{"formula": "BeCu2GeS4", "sg": "I-4", "xc": "PET-OMat-S (machine-learned potential)", "lowest zone-center optical phonon frequency (negative if imaginary) [cm^-1]": 80.24}